Simulation summary

Task: estimate the r2SCAN+rVV10 result for the reaction Si-C + CH3OH → Si-OCH3 + H-C of one molecule with one Si-C bond in a-SiC:H (42 at.% H, Si₄₀C₄₄H₆₀) (at one 1.89 Å bond picked for a low product, with the attacked Si bonded to 4 C, and the leaving C to 1 H and 3 Si at angles of 84°, 113° and 116° to the bond, with the molecule beside it, before it reacts) (remark: the glass is a bond-switching model).
Answer: separation between the Si under attack and the departing C 1.89 Å, Si···O separation of the attacked centre and the guest molecule's O 4.96 Å, distance d(O–H) between the molecule's O and the H being transferred 0.97 Å and distance between the leaving-group carbon and the transferring hydrogen 5.04 Å